DFT results

MoNi7 (space group Fm-3m, No. 225), neutral molybdenum monovacancy, 32-atom cell, Ni-rich; SevenNet-0 (machine-learned potential); energy of formation: 1.58 eV
Cu12Sr (space group C2/m, No. 12), neutral copper monovacancy (12-fold site), 26-atom cell, Cu-rich; BEEF-vdW (remark: doubtful: it includes the strain energy of another functional's geometry); energy of formation: 0.68 eV
In12ScSr3 (space group P4/mmm, No. 123), neutral strontium monovacancy (site 2 of 2), 32-atom cell, from the pure elements; HSE (remark: doubtful: it includes the strain energy of another functional's geometry); energy of formation: 1.97 eV
AgAu2Sn (space group P4/mmm, No. 123), neutral gold monovacancy, 32-atom cell, from the pure elements; BLYP (remark: doubtful: it includes the strain energy of another functional's geometry); energy of formation: -0.36 eV
PtNi3 (space group I4/mmm), neutral Ni vacancy (site 3 of 3), 32-atom cell, Ni-rich; r²SCAN; energy of formation: 1.27 eV
Cl6In2RbSc (space group R3, No. 146), neutral indium monovacancy (site 1 of 2), 30-atom cell, from the pure elements; HSE (remark: doubtful: it includes the strain energy of another functional's geometry); energy of formation: 0.59 eV
Ge2HfO7Sn (space group C2, No. 5), neutral germanium monovacancy, 33-atom cell, from the pure elements; r²SCAN (remark: doubtful: two programs disagree under PBEsol); energy of formation: 2.64 eV
NbS2Se2Sn (space group P-3m1, No. 164), neutral selenium monovacancy, 24-atom cell, from the pure elements; MS1 (remark: doubtful: it includes the strain energy of another functional's geometry); energy of formation: 1.58 eV